DFT results

1. Hg₅STe₄ [Imm2]: Stillinger-Weber (force field) (remark: without LO-TO splitting) highest-frequency Γ mode without LO–TO splitting 326 cm⁻¹
2. InP, (110)-oriented surface, d_slab = 10.4 Å: PBEsol specific surface energy 0.69 J m⁻²; vs observed: surface energy 0.86 J/m² ((110) face, fracture surface energy)
3. InAl₃C₃ [P6̄m2], N incorporated on the C sublattice (4-fold site), 16.7% N doping: PBE density of states within about 0.4 eV of the Fermi energy 0.233 states/eV per atom
4. HfZrNbN₃ [Imm2], (010)-oriented surface, d_slab = 6.7 Å: PBE WF 2.38 eV
5. Bi₂Sb₂SeTe₅ [Cm], (010)-oriented surface, d_slab = 8.6 Å: PBEsol IP 4.67 eV
6. CoNiAsSb [P3m1], (112̄0)-oriented surface, d_slab = 7.4 Å: PBEsol mean distance to the closest neighbouring atom 2.351 Å, separation of the film's two opposite outermost atomic planes 6.229 Å, shortest interatomic distance 2.255 Å
7. TiNbO₄ [Cmmm], (010)-oriented surface, d_slab = 10.0 Å: LDA mean distance to the closest neighbouring atom 1.913 Å, separation of the film's two opposite outermost atomic planes 9.192 Å, shortest interatomic distance 1.808 Å
8. HfNbC₂ [P4/mmm], neutral Hf-on-Nb antisite, 32-atom cell, μ_i = μ_i(pure element): MACE-MPA-0 (machine-learned potential) formation energy E_f -0.90 eV